monoclinic GeRhS [P2_1/c], (11-1) facet | r2SCAN meta-GGA | surface energy 1.21 J/m^2
monoclinic RhSnTe [P2_1/c] | r²SCAN+rVV10 | net magnetic moment μ 0.00 μ_B/atom
hexagonal Au2Ba [P6/mmm] | r2SCAN meta-GGA | shear modulus G 18 GPa | modulus of elasticity 49 GPa
orthorhombic SiTe [Cmc2_1] | rev-vdW-DF2 | calculated density 4.58 g cm⁻³ | energy relative to competing phases 42 meV per atom
monoclinic AsNa [P2_1/c], (100) facet | r²SCAN+rVV10 | surface energy 0.32 J/m^2
monoclinic Al2CuSc2 [C2/m] | r2SCAN meta-GGA | net magnetic moment μ 0.00 μ_B/atom
tetragonal NdOSbZn [P4/nmm], (101) facet | r2SCAN meta-GGA | surface energy 0.74 J/m^2
Pb4SnTeS4 [R3m], (10-17) surface | r²SCAN+rVV10 | surface energy 0.38 J/m^2